Computed values

When GaAl5P4As2 [Cm] (+2% biaxial strain in the (001) plane, other dimensions held) is calculated with GGA-PBEsol, the CBM effective mass is 0.21 mₑ.

When alpha-KrF2 [I4/mmm] (at 2 GPa) is calculated with rev-vdW-DF2, the CBM effective mass is 0.94 mₑ.